Formula, Symmetry, System, Method, Remark, Result
CdCl2-type MgCl2, -, "two-dimensional (2D) nanosheet, 1 layer", HLE16, -, electron effective mass 0.55 m_e
Mg2LaInSi, I4mm, "(100) surface, 8.8 Å film", mBEEF, -, work function 3.70 eV
orthorhombic Pt2TeSe3, "Pmc21, no. 26", -, MS1, doubtful: it includes the strain energy of another functional's geometry, formation energy -0.33 eV/atom
triclinic Ge2SbSe3, "P-1, no. 2", "neutral vacancy on the germanium sublattice (3-fold site), 36-atom cell", r2SCAN+rVV10, -, mean outward shift of the defect site's first shell of neighbours 0.033 Å; largest shift of a host atom 0.312 Å
Ag8Ga, I4/mmm, "neutral H interstitial, 27-atom cell, Ga-rich", HSE06, doubtful: it includes the strain energy of another functional's geometry, formation energy 0.77 eV
monoclinic PbCdI4, "C2/m, no. 12", "aluminum-for-cadmium substitution, 1 in 6", vdW-DF-cx, -, substitution energy 0.60 eV
tetragonal CaIn2Zn4, "I4/mmm, no. 139", -, r²SCAN, -, lattice constant a 7.042 Å; lattice constant c 5.746 Å; density 6.192 g/cm³; mean distance to the nearest neighbour 2.748 Å; mean distance from In to its 10 nearest neighbours 2.934 Å
PtPdTe3Se, -, "neutral vacancy on the selenium sublattice in a sheet, 24-atom cell", r2SCAN+rVV10, -, density of states within about 0.4 eV of the Fermi level 0.382 states/eV per atom
PdAl, P213, "Sn substituting for Pd, 1 in 32", HSE06, -, density of states within about 0.4 eV of the Fermi level 0.122 states/eV per atom
Ca3Mg4, P63/m, "(10-10) surface, 8.1 Å film", MACE-MPA-0 (machine-learned potential), -, surface energy 0.55 J/m2
tetragonal FePt4Pd4(110) slab, "I4/mmm, no. 139", 5.8 Å film, HSE06, -, magnetic moment 0.81 μB/atom
Hf2PS2, C2/m, -, r2SCAN+D3(BJ), -, density of states within about 0.4 eV of the Fermi level 0.281 states/eV per atom
tetragonal VMn2Zn(110) slab, "P4/mmm, no. 123", 6.2 Å film, r²SCAN, doubtful, work function 4.60 eV
hexagonal CrFeAs, "P-62m, no. 189", "nickel-for-chromium substitution, 1 in 9", PBEsol, not the ground state, lattice constant a 5.942 Å; lattice constant c 3.590 Å; mean distance from the doped site to its 15 nearest neighbours 2.780 Å; change in volume per atom -0.032 %
tetragonal Mg2Pt6B, "P4/mmm, no. 123", "neutral oxygen in an interstitial position, 36-atom cell", PBEsol, -, density of states within about 0.4 eV of the Fermi level 0.575 states/eV per atom
C15 NbCr2, "Fd-3m, no. 227", -, LDA, -, density of states within about 0.4 eV of the Fermi level 1.171 states/eV per atom